Computed values

| Formula | Symmetry | Case | Method | Remark | Result |
|---|---|---|---|---|---|
| Mg-doped t-Hf0.5Zr0.5O2 (P42/nmc) with 3.12% cation substitution, 1.56% charge-compensating and 3.12% uncompensated O vacancies per O site | - | σ = 0, single SQS configuration, Zr16Hf15MgO61 | r²SCAN+rVV10 | not checked against measurements; the tetragonal cell is distorted, and is tetragonal only on average; the cell is held, and may deform if free | mean optical permittivity 5.35 |
| AlN (wurtzite), Ca content 16.7% and Zr content 16.7% of cation sites | - | (0001)-oriented film at +3% biaxial strain, single Al32Ca8Zr8N48 special quasirandom structure | r²SCAN+rVV10 | - | effective coordination number of Al 3.8; mean bond length of Al 1.932 Å; effective coordination number of Ca 4.3; mean bond length of Ca 2.318 Å; effective coordination number of Zr 4.0; mean bond length of Zr 2.090 Å |
| tetragonal (P42/nmc) ZrO2 with Pb on 3.12% of the cation sites and compensating vacancies on 1.56% of the O sites | - | stress-free, one quasi-random Zr31PbO63 cell | GGA-PBEsol | the same calculation in r2SCAN+rVV10 missed its lab check; functionals disagree widely | mean static permittivity (at fixed strain) 59.8; lowest principal static permittivity (at fixed strain) 21.3; middle principal static permittivity (at fixed strain) 78.7; highest principal static permittivity (at fixed strain) 79.4 |
| Mo(110) slab with a p(2×1) array of O adatoms in threefold-coordinated hollows (½ monolayer) | - | surface O atom (bonded to 3 Mo, and to Ti of the adsorbate; 0.1 Å above the adsorbate-free surface's top heavy atom) beside reacted TiCl4 (split into Cl2Ti (on Mo and O) and 2 × Cl (on Mo)), areal coverage of 0.89 per square nanometer | PBEsol ΔSCF on r²SCAN+rVV10 geometries | its lab check passed, but had no case like this; other products may be lower | core-level O 1s binding energy (from the Fermi level, calibrated to one measured line) 531.28 eV |
| the reaction CH3Cl* → CH3* + Cl* on Ir(111) | - | - | RPBE//rev-vdW-DF2 | not checked against measurements | reaction energy (each species adsorbed separately) -0.75 eV |
| hydroxyl-terminated wurtzite ZnO(0001) with bridging OH at a surface density of 5.6 nm⁻² | - | Br atom (bonded to 2 Zn of the surface; accepting an H bond from O) of reacted HBr (split into Br (on Zn) and H (on O)), areal coverage of 0.92 per square nanometer | HSE06 ΔSCF on r²SCAN+rVV10 geometries | not checked against measurements; the slab has an unscreened polarization field; other products may be lower | core-level Br 3d5/2 binding-energy shift (relative to Br bonded to H in gaseous HBr) -5.06 eV |
| CCHCHCHCCHCH2CO* → CCHCHCHCCCH2CO* + H* on Rh(211) | - | - | r²SCAN+rVV10//rev-vdW-DF2 | not checked against measurements; the slab's lower magnetic state isn't used | reaction energy (each species adsorbed separately) -0.23 eV |
| aqueous complex formation ([Cu(H2O)6]^2+ + CO3^2- = [Cu(CO3)(H2O)4] + 2 H2O) | - | ligand, in any protonation state: carbonate | LC-ωPBE-D3(BJ)/SMD//B3LYP-D4 with no outer waters | the same calculation in ωB97M-V/SMD missed its lab check; the method's mean absolute error on like measurements is 8.8 log units | log10 of the binding constant at 25 °C 23.6 |
| AlN(10-10), with one OH on each top Al and one H on each top N, after adsorbing 8.6 HCl per nm² | - | A = 0.93 nm² per surface cell | RPBE//r²SCAN+rVV10 | a rebuilt layer, which a real surface needn't reach; the starting surface has a lower form | shift of the vacuum level from the unmodified surface (against the potential deep in the slab) 1.49 eV |
| SiGe (F-43m) at a substitutional Bi doping level of 7.3×10²⁰ cm⁻³ (Ge-site dopant fraction x = 3.12%) | - | long-range-ordered alloy, regularly spaced neutral dopants, constrained to the pristine r2SCAN cell, no SO coupling | LAK on r²SCAN geometries | the same calculation in HSE06 missed its lab check | calculated change in the band gap on doping (between the host-like band edges) -0.063 eV |
| the gas-phase dissociative ionization e⁻ + SiF3(NH3) → SiF2(NH3)⁺ + F + 2 e⁻ | - | - | B2GP-PLYP-D3(BJ)//ωB97X-D3(BJ) | not checked against measurements | thermochemical threshold energy at 0 K 12.19 eV |
| IrAl | Pm-3m | P trapped at a vacancy of Al, P next to 8 Ir and 6 Al | RPBE on rescaled r²SCAN geometries | not checked against measurements; the real crystal is probably full of vacancies, unlike this ideal one; the small cell strains the interstitial, raising its energy | binding energy of interstitial P to the vacancy (positive if they attract, without zero-point energy) 4.00 eV; binding energy of interstitial P to the vacancy (positive if they attract, with zero-point energy from r2SCAN) 4.06 eV |
| dissociation of an isolated SiCl2(OSiH3) molecule into SiCl(OSiH3) and Cl⁻ upon capture of a free electron | - | - | ωB97M-V//ωB97X-D3(BJ) | not checked against measurements | thermochemical threshold energy at 0 K -0.96 eV |
| the aqueous cleavage of the Si-C bond of Si(NH2)3-CH2SiH3 (a cluster model of SiCN) by F⁻ | - | 3 further explicit waters, etchant at 1 mol/L, associative path | ωB97M-V/SMD//B3LYP-D4 | this method missed its lab check | electronic energy of the reactant complex relative to the separated reactants -40.9 kJ/mol; electronic energy of the first transition state relative to the separated reactants (Si-F forms) -9.6 kJ/mol; electronic energy of the intermediate relative to the separated reactants (adduct) -23.9 kJ/mol; electronic energy of the second transition state relative to the separated reactants (Si-C breaks and H transfer) 81.0 kJ/mol; electronic energy of the product complex relative to the separated reactants -117.1 kJ/mol |
| GaN (wurtzite), Mg content 8.33% and Ti content 8.33% of cation sites | - | σ = 0, single SQS configuration, Ga40Mg4Ti4N48 | r²SCAN+rVV10 | - | mean Born effective charge of Ga (perpendicular to c) 2.67 e; mean Born effective charge of Ga (along c) 2.81 e; mean Born effective charge of Mg (perpendicular to c) 1.86 e; mean Born effective charge of Mg (along c) 2.12 e; mean Born effective charge of Ti (perpendicular to c) 3.49 e; mean Born effective charge of Ti (along c) 3.88 e |
| monoclinic ZrO2 | - | substitutional C on the O site, charge +3, spin 1/2, on the O site with 3 Zr at a mean 2.09 Å, about C1 symmetry, nucleus: Zr with 7 O at 2.09 to 2.23 Å, 2.92 Å from the atom with the most spin | r²SCAN on HSE06 geometries | - | quadrupole coupling eQVzz/h of ⁹¹Zr 26.5 MHz; net spin on the atom (in its Voronoi cell) 0.010 electrons |